DFT results

NaAgTe (space group Cmme) by PBEsol => E_form -0.37 eV atom⁻¹